## Au1 Ga7 La2 (P4̄m2), Ag_Au, 1 out of 4
OFR2 results
electronic DOS in a window of about ±0.4 eV centered on the Fermi energy: 0.305 states/eV per atom

## Au1 In1 Te2, ultrathin sheet
HSE12 results
calculated largest gap near EF: 2.786 eV
calculated E_LUMO − E_HOMO: 2.786 eV

## ordered HgS₀.₂₅Se₀.₇₅ (Pmn2₁), Te_Se (site 2 of 2), 1 out of 12
r2SCAN meta-GGA results
cell length a: 8.659 Å
lattice constant b: 7.532 Å
lattice constant c: 7.115 Å
⟨d⟩ from the doped site to its 4 NNs: 2.810 Å
ΔV/V (per-atom volumes): 1.149 %

## Au2 Ge2 Sr1 (P4/nmm), (110) face, 8.9 Å slab
DFT (PBEsol) results
surface energy σ: 0.9 J/m2

## Au2 Gd1 Si2 (P4/nmm)
TASK results
electronic DOS in a window of about ±0.4 eV centered on the Fermi energy: 0.260 states/eV per atom
spin polarization around the Fermi energy: 1.09 %
largest atomic spin magnetic moment: 6.814 μB

## Ca1 In2 N2 Zn1 (Imma)
AM05 results
remark: doubtful: it includes the strain energy of another functional's geometry
ΔE_mix vs. P4/nmm CaInN and P4/nmm ZnInN: 93.78 meV per atom

## Ge2 N1 Sc2 Y2 (I4/mmm), (100) face, 4.3 Å slab
DFT (PBEsol) results
electronic DOS in a window of about ±0.2 eV centered on the Fermi energy: 1.031 states/eV per atom

## ordered CuSnAs₀.₅PSb₀.₅ (C2)
DFT (PBEsol) results
E_form: 0.0 eV/atom

## Ge2 La1 Mg1 Rh1 (I4̄m2)
HSEsol results
calculated energy gap: 0.0 eV

## V2MoAu (P4/nmm), (101) surface, 9.0 Å film
HSE06 hybrid DFT results
calculated energy gap: 0.0 eV

## B3 V1 (C2/m), v_V⁰, periodic cell with 24 atoms
r2SCAN meta-GGA results
electronic DOS in a window of about ±0.4 eV centered on the Fermi energy: 0.225 states/eV per atom

## Al8 Cu1 (I4/mmm), (110) face, 11.9 Å slab
r2SCAN meta-GGA results
surface energy σ: 1.1 J/m2